We ran rev-vdW-DF2 on AlH3Br adsorbed on Mo(110) (remark: this method missed its lab check; a bond is so stretched that an adsorbate may be little more than its pieces; some starts fell apart, so it may be short-lived) and found that its formation energy with Al(s), HBr(g) and H2(g) as reference states is -3.88 eV.
When CCCHCHC(C)CC on the (10-15) surface of ruthenium is calculated with rev-vdW-DF2 (remark: this method missed its lab check), the energy of formation from CH4(g) and H2(g) is 8.33 eV.
When CHCC(O)CCHCHC adsorbed on Ir(111) is calculated with r2SCAN+rVV10//rev-vdW-DF2 (remark: the same calculation in rev-vdW-DF2 missed its lab check), the ΔEf (vs. CH4(g), H2O(g), H2(g)) is 8.50 eV.
When CH3CH2C adsorbed on Si-terminated ZrSi2(021) (axes c < a < b) is calculated with rev-vdW-DF2 (remark: this method missed its lab check), the energy of formation from CH4(g) and H2(g) is 1.95 eV.
When SiClOCH3/NbSi2(10-12) (Si-terminated) is calculated with r2SCAN+rVV10//rev-vdW-DF2 (remark: the same calculation in rev-vdW-DF2 missed its lab check), the formation energy, gas references CH4, H2O, SiH4, HCl and H2 is -1.31 eV.
When one added water molecule (whole or as two hydroxyls) in amorphous In-Ga oxide (In:Ga = 3:1) (at a site beside a void where it rests at charge 0 as two hydroxyls, with O bonded to Ga at 2.17 Å, In at 2.21 Å, In at 2.29 Å, and O bonded to In at 2.16 Å, In at 2.19 Å, In at 2.35 Å, Fermi level at the conduction band minimum, against water vapour) is calculated with HISS (remark: a learned potential made the glass; not checked against measurements, and a related check on crystals missed; without dispersion; one site in one model), the E_form, charge state 0 is -1.42 eV.
When interstitial O2 in an amorphous In–Ga–Zn oxide with atomic ratio In:Ga:Zn = 1:3:6 (at a site beside a void where it rests at charge 0 as a triplet O2 molecule, with O bonded to Zn at 2.43 Å, and O bonded to no metal, Fermi level at the conduction band minimum, against O2 gas) is calculated with HISS (remark: a learned potential made the glass; not checked against measurements, and a related check on crystals missed; without dispersion; one site in one model), the E_form, charge state 0 is 0.94 eV, the E_form, charge state -1 is -0.47 eV and the E_form, charge state -2 is -1.40 eV.
When CH2CHC(O)CHCCHC on the (111) surface of nickel is calculated with RPBE//rev-vdW-DF2 (remark: the same calculation in rev-vdW-DF2 missed its lab check), the ΔEf (vs. CH4(g), H2O(g), H2(g)) is 10.89 eV.